First-principles data

Formula	Case	Theory	Remark	Passivation reaction energy (negative if exothermic) exchanging atoms with α-rhombohedral B and Ge (Fermi level at mid-gap of Ge) [eV]
B substituting for the Ge atom at a dangling-bond site (three Ge back bonds) near the GeO2/Ge(001) interface	in the germanium, 0.8 Å away from interface 1	HSE	one site in one model; not checked against measurements	1.06